Computed values

- chalcopyrite CaGeN$_{2}$, wavelength: 1064: at 1064 nm, r²SCAN carried to HSE06's gap by Miller's rule phase-matched effective d at 1064 nm in the best direction 7.26 pm/V, phase-matched d²/n³ at 1064 nm 4.687 pm²/V², powder's d at 1064 nm 6.15 pm/V, largest d for like polarisations at 1064 nm 8.41 pm/V
- Sr$_{2}$(BH$_{4}$)I$_{3}$ (P3m1), wavelength: 1064: at 1064 nm, r²SCAN carried to HSE06's gap by Miller's rule phase-matched effective d at 1064 nm in the best direction 2.02 pm/V, phase-matched d²/n³ at 1064 nm 0.751 pm²/V², powder's d at 1064 nm 2.38 pm/V, largest d for like polarisations at 1064 nm 3.31 pm/V
- Pb$_{2}$(PF$_{6}$)F$_{3}$ (P321), wavelength: 1064: at 1064 nm, r²SCAN carried to HSE06's gap by Miller's rule phase-matched effective d at 1064 nm in the best direction 0.15 pm/V, phase-matched d²/n³ at 1064 nm 0.01 pm²/V², powder's d at 1064 nm 0.46 pm/V, largest d for like polarisations at 1064 nm 0.67 pm/V
- BiBO$_{3}$ (R3m), wavelength: 1064: at 1064 nm, r²SCAN carried to HSE06's gap by Miller's rule phase-matched effective d at 1064 nm in the best direction 4.84 pm/V, phase-matched d²/n³ at 1064 nm 2.508 pm²/V², powder's d at 1064 nm 6.60 pm/V, largest d for like polarisations at 1064 nm 8.52 pm/V
- Rb2ThF6 (P-62m), wavelength: 1064: at 1064 nm, r²SCAN carried to HSE06's gap by Miller's rule phase-matched effective d at 1064 nm in the best direction 0.26 pm/V, phase-matched d²/n³ at 1064 nm 0.02 pm²/V², powder's d at 1064 nm 0.24 pm/V, largest d for like polarisations at 1064 nm 0.35 pm/V
- Tl$_{2}$V$_{4}$O$_{10}$(TeO$_{3}$) (P1), wavelength: 1064: at 1064 nm, r²SCAN carried to HSE06's gap by Miller's rule phase-matched effective d at 1064 nm in the best direction 11.44 pm/V, phase-matched d²/n³ at 1064 nm 12.77 pm²/V², powder's d at 1064 nm 11.85 pm/V, largest d for like polarisations at 1064 nm 20.79 pm/V
- α-GaN, wavelength: 1064: at 1064 nm, r²SCAN carried to HSE06's gap by Miller's rule phase-matched effective d at 1064 nm in the best direction 0.00 pm/V, phase-matched d²/n³ at 1064 nm 0.00 pm²/V², powder's d at 1064 nm 1.83 pm/V, largest d for like polarisations at 1064 nm 2.75 pm/V
- Li2Al2SiS6 (Fdd2), wavelength: 1064: at 1064 nm, r²SCAN carried to HSE06's gap by Miller's rule phase-matched effective d at 1064 nm in the best direction 1.18 pm/V, phase-matched d²/n³ at 1064 nm 0.17 pm²/V², powder's d at 1064 nm 2.41 pm/V, largest d for like polarisations at 1064 nm 4.24 pm/V